DFT results

Ru(0001) surface with a 1/4 ML p(2×2) oxygen adlayer in hcp hollow sites, C atom (bonded to H and 2 N; C-N 1.34 Å) of intact adsorbed 1,2,4-triazole, adsorbed at a surface density of 0.99 × 10¹⁴ per cm² by r2SCAN ΔSCF on r2SCAN+rVV10 geometries (remark: not checked against measurements) → core-level C 1s binding-energy shift (relative to C bonded to H and 2 N in gaseous triazole, 1.32 and 1.36 Å from its heavy neighbours, after adding the adsorbate-free surface's work function) -1.35 eV, initial-state part of the C 1s shift (relative to C bonded to H and 2 N in gaseous triazole, 1.32 and 1.36 Å from its heavy neighbours, after adding the adsorbate-free surface's work function) 1.45 eV, final-state (screening) part of the C 1s shift (relative to C bonded to H and 2 N in gaseous triazole, 1.32 and 1.36 Å from its heavy neighbours, after adding the adsorbate-free surface's work function) -2.80 eV
hydroxyl-covered monoclinic HfO$_{2}$($\bar{1}$11) with OH densities of 2.3 nm⁻² (terminal) and 2.3 nm⁻² (bridging), C atom (bonded to H, N and 2 C; one of 2 alike) of intact adsorbed SiH3(NiPr2), adsorbed at a surface density of 0.76 × 10¹⁴ per cm² by HSE06 ΔSCF on r2SCAN+rVV10 geometries (remark: not checked against measurements) → core-level C 1s binding-energy shift (relative to C bonded to H, N and 2 C in gaseous SiH3(NiPr2)) -0.83 eV
α-cristobalite SiO2(101) with 4.9 single silanols per nm², C atom (in C2H6InO3; bonded to 2 H, O and In) of the adsorbed product of the step O-InMe2* + O3 → O-InMe(CH2-OOOH)* (earlier: InMe3 binds at O-H and loses Me as CH4), coverage 0.61 per nm² by HSE06 ΔSCF on r2SCAN+rVV10 geometries (remark: not checked against measurements; the product may have lower forms) → core-level C 1s binding-energy shift (relative to C bonded to 3 H and In in gaseous InMe3) 1.48 eV
Mo(110)-(2×1)-O (θ = 1/2, 3-fold hollow sites), C atom (bonded to 2 H, C and Zn) of intact adsorbed ZnEt2, adsorbed at a surface density of 0.89 × 10¹⁴ per cm² by r2SCAN ΔSCF on r2SCAN+rVV10 geometries (remark: not checked against measurements; at best metastable, as a reacted form is lower) → core-level C 1s binding-energy shift (relative to C bonded to 2 H, C and Zn in gaseous ZnEt2, after adding the adsorbate-free surface's work function) -1.38 eV, initial-state part of the C 1s shift (relative to C bonded to 2 H, C and Zn in gaseous ZnEt2, after adding the adsorbate-free surface's work function) 0.94 eV, final-state (screening) part of the C 1s shift (relative to C bonded to 2 H, C and Zn in gaseous ZnEt2, after adding the adsorbate-free surface's work function) -2.32 eV